MoPt2-type VPt<sub>2</sub>(010) surface (space group Immm), 9.6 Å film by DFT (LDA) => density of electronic states g(E) within roughly 0.2 eV on either side of the Fermi level 1.240 states/eV per atom
AuSn<sub>4</sub>, (001)-oriented film, about 10 Å thick, with Bi for the outermost Sn by rev-vdW-DF2 => density of electronic states g(E) within roughly 0.2 eV on either side of the Fermi level 0.421 states/eV per atom
ZrWTe<sub>8</sub>(100) surface (space group P422), 19.4 Å film by revPBE => density of electronic states g(E) within roughly 0.2 eV on either side of the Fermi level 0.518 states/eV per atom
cubic TiC(110) surface, 9.2 Å film by DFT-PBEsol => density of electronic states g(E) within roughly 0.2 eV on either side of the Fermi level 0.374 states/eV per atom
TiMo(110) surface (space group C2/m), 9.8 Å film by DFT (LDA) => density of electronic states g(E) within roughly 0.2 eV on either side of the Fermi level 1.209 states/eV per atom
NbSe2 (space group P63/mmc), sheet, 3 layers by DFT (LDA) => density of electronic states g(E) within roughly 0.2 eV on either side of the Fermi level 0.629 states/eV per atom
Nb(111) surface, 3.8 Å film by DFT-PBEsol => density of electronic states g(E) within roughly 0.2 eV on either side of the Fermi level 1.169 states/eV per atom
1T-CrTe<sub>2</sub>, atomically thin sheet, 1 layer by r2SCAN+rVV10 => density of electronic states g(E) within roughly 0.2 eV on either side of the Fermi level 0.409 states/eV per atom, spin polarization around the Fermi energy 50.32 %, maximum local spin moment 3.042 Bohr magnetons
Au, (001)-oriented film, about 10 Å thick by DFT-PBE => density of electronic states g(E) within roughly 0.2 eV on either side of the Fermi level 0.313 states/eV per atom
NiFe, (101) film, about 10 Å thick ({111} on the underlying cubic axes) by DFT-PBE => density of electronic states g(E) within roughly 0.2 eV on either side of the Fermi level 0.887 states/eV per atom, spin polarization around the Fermi energy -61.73 %, maximum local spin moment 2.822 Bohr magnetons
NbTiO<sub>4</sub>(100) surface (space group Cmmm), 6.7 Å film by DFT-PBE => density of electronic states g(E) within roughly 0.2 eV on either side of the Fermi level 0.486 states/eV per atom
Al (space group Fm-3m), (001) surface, 4.0 Å film by DFT (LDA) => density of electronic states g(E) within roughly 0.2 eV on either side of the Fermi level 0.501 states/eV per atom
Fe<sub>2</sub>O<sub>3</sub> (space group R-3c) by DFT-PBEsol => density of electronic states g(E) within roughly 0.2 eV on either side of the Fermi level 0.791 states/eV per atom, spin polarization around the Fermi energy -98.51 %, maximum local spin moment 0.939 Bohr magnetons [experiment: Fe2O3 (α, R-3c): ordered moment 4.9 μB (for Fe, 4.2 K)]
RuCo5 (space group C2/m), (100) surface, 18.3 Å film by DFT-r2SCAN => density of electronic states g(E) within roughly 0.2 eV on either side of the Fermi level 0.776 states/eV per atom, spin polarization around the Fermi energy -39.69 %, maximum local spin moment 1.968 Bohr magnetons
TiTaS<sub>2</sub> (space group Imm2) by DFT-PBEsol => density of electronic states g(E) within roughly 0.2 eV on either side of the Fermi level 0.563 states/eV per atom, mean Fermi velocity ⟨v<sub>F</sub>⟩ 4.153 10⁵ m/s
monoclinic CoGe(100) surface (space group C2/m), 5.7 Å film by DFT (LDA) => density of electronic states g(E) within roughly 0.2 eV on either side of the Fermi level 0.779 states/eV per atom